reaction Ru(C2H5)Cp(CO)2* → Ru(C2H5)(CO)2* + (Cp)* on Ru(0001) precovered with 3.8 NH per nm², in-plane cell area 1.59 nm²; harmonic transition-state theory on rev-vdW-DF2 (remark: this method missed its lab check on clean surfaces' barriers; DFT didn't follow the whole path; may be too fast, as any rise to the separated fragments isn't counted); log10 of the forward rate constant in s⁻¹ (200 °C) 7.2; log10 of the forward rate constant in s⁻¹ (300 °C) 8.2; log10 of the forward rate constant in s⁻¹ (400 °C) 8.9; log10 of the reaction probability per collision from the gas (300 °C, if the layer doesn't block it) 0.0
acetylacetonate complex Rh(acac)(CO)₂* splitting into Rh(acac)(CO)* and CO* on Rh(211) precovered to 4.5 Si per nm², 1.78 nm² cell, acac: acetylacetonate; harmonic transition-state theory on optB88-vdW//rev-vdW-DF2 (remark: the same calculation in rev-vdW-DF2 missed its lab check on clean surfaces' barriers; may be too fast, as any rise to the separated fragments isn't counted); log10 of the forward rate constant in s⁻¹ (200 °C) 3.7; log10 of the forward rate constant in s⁻¹ (300 °C) 5.1; log10 of the forward rate constant in s⁻¹ (400 °C) 6.1; log10 of the reaction probability per collision from the gas (300 °C) 0.0
(chd)Ir* + O* -> (cyclo[CH₂CHCHCHCHCH])Ir* + OH* on iridium(100), chd: 1,3-cyclohexadiene; harmonic transition-state theory on rev-vdW-DF2 (remark: this method missed its lab check on barriers); log10 of the forward rate constant in s⁻¹ (200 °C, per site at unit coverages) 5.1; log10 of the forward rate constant in s⁻¹ (300 °C, per site at unit coverages) 6.5; log10 of the forward rate constant in s⁻¹ (400 °C, per site at unit coverages) 7.4; log10 of the backward rate constant in s⁻¹ (300 °C, per site at unit coverages) 3.0